Computed values

Within WC, PtSn3Se2S6 [R-3m] is found to have an orientationally averaged effective hole mass (harmonic average) of 0.727 m_e.
A Zn(Ga) center (site 3 of 3) in Al4Ga3P7 [R3m] (1 of 9 replaced) was studied in SevenNet-l3i5 (machine-learned potential), where its substitutional energy equals 0.41 eV.
Within PBE+D3(BJ), a Sn(i)[0] center in 1T-SnSSe (in-plane strain: +0.8% biaxial, plane: (0001), cell size: 27 atoms, μ_i = μ_i(pure element)) is found to have a formation energy of 0.72 eV.
Within optB88-vdW, HfSSe [P2_1/m] is found to have a m_e* of 0.73 m_e.